Simulation summary

Pb2 S3 Sn1(001) surface [Immm], 12.4 Å film | HSEsol | theoretical band gap 1.05 eV